Crystal, Space group, Case, Theory, Remark, Minimum V–C distance at maximum stress among atoms that are neighbors in the unstrained crystal [Å], Longest V-C distance at maximum stress among pairs that are neighbours in the undeformed lattice [Å]
cubic VC, Fm-3m, under [111] uniaxial tensile stress, r2SCAN meta-GGA, "run without spin, though a magnetic state lies lower at the highest stress; past the first instability in r2SCAN", 2.25, 2.25